First-principles data

Calculations on the Cl_i defect in B-Ta2O5 in #15 with DD-RSH-CAM yield an ε(-/+) − Ev of 3.46 eV and an Ec − ε(-/+) of 2.25 eV.
With DFT-HSE06, we obtain for the Ge_Ca defect in CaGe2O5 in #55 an ε(0/2+) − Ev of 2.94 eV and an Ec − ε(0/2+) of 1.94 eV.
With DFT-HSE06, we obtain for the N_O defect in Zn2SnO4 in #65 (4g site at (0.25, 0, 0)) (remark: further charges may be stable) an ε(-/0) − Ev of 1.08 eV and an Ec − ε(-/0) of 1.40 eV.
With r2SCAN with HSE06 band edges, we obtain for interstitial H in spinel ZnIn2O4 in Fd-3m an ε(0/+) − Ev of 2.92 eV and an Ec − ε(0/+) of 0.03 eV.